SiO₂/GaN system (polar GaN orientations), N vacancy with added F (charge 0; 0.2 Å into the GaN from the interface at the Ga face (0001) of GaN; nearest its centre are F at 0.0 Å, Ga at 1.9 Å and Ga at 1.9 Å) in a stack
functional: PBEsol on HSE06 geometries
remark: atoms' shifts narrowly missed their lab check; one small model of the interface
initial-state Ga 2p binding-energy shift caused by the defect (mean over 2 atoms 1.9 Å from the defect's centre): 0.42 eV
initial-state Ga 2p binding-energy shift caused by the defect (one atom 2.5 Å from the defect's centre): 0.10 eV
initial-state O 1s binding-energy shift caused by the defect (one atom 2.6 Å from the defect's centre): -0.01 eV
initial-state O 1s binding-energy shift caused by the defect (one atom 2.7 Å from the defect's centre): -0.03 eV
initial-state N 1s binding-energy shift caused by the defect (one atom 2.9 Å from the defect's centre): 0.24 eV
initial-state N 1s binding-energy shift caused by the defect (one atom 3.0 Å from the defect's centre): 0.27 eV

SiO2 on the polar faces of Al0.25Ga0.75N, Ga dangling bond (backed by three N) with added F (charge 0; 0.2 Å into the Al0.25Ga0.75N from the interface at the metal face (0001) of Al0.25Ga0.75N; nearest its centre are F at 1.0 Å, Ga at 1.0 Å and N at 2.0 Å) in a stack
functional: PBEsol on HSE06 geometries
remark: atoms' shifts narrowly missed their lab check; one small model of the interface
initial-state Ga 2p binding-energy shift caused by the defect (one atom 1.0 Å from the defect's centre): 0.76 eV
initial-state N 1s binding-energy shift caused by the defect (one atom 2.0 Å from the defect's centre): 0.05 eV
initial-state N 1s binding-energy shift caused by the defect (one atom 2.1 Å from the defect's centre): 0.00 eV
initial-state Ga 2p binding-energy shift caused by the defect (one atom 2.4 Å from the defect's centre): -0.23 eV
initial-state Al 2p binding-energy shift caused by the defect (one atom 2.5 Å from the defect's centre): 0.12 eV
initial-state N 1s binding-energy shift caused by the defect (one atom 2.8 Å from the defect's centre): 0.46 eV

a-SiO₂ on a-InGaZnO₄, C on O's site with added H (charge +5; 5.2 Å into the amorphous InGaZnO4 from the interface; nearest its centre are C at 1.3 Å, H at 1.3 Å and O at 1.5 Å) in a stack
functional: PBEsol on HSE06 geometries
remark: atoms' shifts narrowly missed their lab check; one small model of the interface; includes a wider rearrangement of the stack; an unsure alignment; atoms move off their sites
initial-state Ga 2p binding-energy shift caused by the defect (one atom 4.0 Å from the defect's centre): 0.48 eV
initial-state O 1s binding-energy shift caused by the defect (one atom 4.1 Å from the defect's centre, the lower in value of 2 sorts there): -0.46 eV
initial-state O 1s binding-energy shift caused by the defect (one atom 4.1 Å from the defect's centre, the higher in value of 2 sorts there): 1.03 eV
initial-state O 1s binding-energy shift caused by the defect (one atom 4.2 Å from the defect's centre): 0.11 eV
initial-state Ga 2p binding-energy shift caused by the defect (one atom 4.3 Å from the defect's centre): 0.46 eV

a-Al₂O₃ on a-InGa₃Zn₂O₈, Sn on Ga's site with added H (charge +2; 0.6 Å into the amorphous InGa3Zn2O8 from the interface; nearest its centre are O at 0.9 Å, Sn at 1.3 Å and H at 1.3 Å) in a stack
functional: PBEsol on HSE06 geometries
remark: atoms' shifts narrowly missed their lab check; one small model of the interface; includes a wider rearrangement of the stack; an unsure alignment
initial-state Ga 2p binding-energy shift caused by the defect (one atom 3.8 Å from the defect's centre): 0.49 eV
initial-state O 1s binding-energy shift caused by the defect (one atom 3.9 Å from the defect's centre): -0.13 eV
initial-state Ga 2p binding-energy shift caused by the defect (one atom 4.0 Å from the defect's centre): -0.20 eV
initial-state O 1s binding-energy shift caused by the defect (one atom 4.1 Å from the defect's centre): 0.77 eV
initial-state Ga 2p binding-energy shift caused by the defect (one atom 4.2 Å from the defect's centre): 0.80 eV

a-Al₂O₃ on a-InGaZnO₄, C on O's site with added H (charge +7; 4.6 Å into the amorphous InGaZnO4 from the interface; nearest its centre are O at 1.4 Å, C at 1.6 Å and H at 1.6 Å) in a stack
functional: PBEsol on HSE06 geometries
remark: atoms' shifts narrowly missed their lab check; one small model of the interface; includes a wider rearrangement of the stack; an unsure alignment; atoms move off their sites
initial-state Ga 2p binding-energy shift caused by the defect (one atom 3.7 Å from the defect's centre, the lower in value of 2 sorts there): 0.40 eV
initial-state Ga 2p binding-energy shift caused by the defect (one atom 3.7 Å from the defect's centre, the higher in value of 2 sorts there): 1.60 eV
initial-state In 3d binding-energy shift caused by the defect (one atom 3.9 Å from the defect's centre): 0.65 eV
initial-state Zn 2p binding-energy shift caused by the defect (one atom 4.0 Å from the defect's centre): 1.10 eV
initial-state O 1s binding-energy shift caused by the defect (one atom 4.0 Å from the defect's centre): 0.43 eV